DFT results

hexagonal tungsten disulfide (P63/mmc, No. 194), 2H phase, stretched in the [10-10] direction, transverse and shear stresses relaxed by optB88-vdW -> true tensile stress (at 30% tensile strain) 25.8 GPa
cubic niobium carbide (Fm-3m, No. 225), stretched along [110], otherwise unconstrained by GGA-PBEsol (remark: past the first instability in r2SCAN) -> true tensile stress (at 10% tensile strain) 37.3 GPa, true tensile stress (at 12.5% tensile strain) 42.9 GPa, true tensile stress (at 15% tensile strain) 46.6 GPa, true tensile stress (at 17.5% tensile strain) 48.5 GPa, true tensile stress (at 20% tensile strain) 49.8 GPa, true tensile stress (at 22.5% tensile strain) 51.7 GPa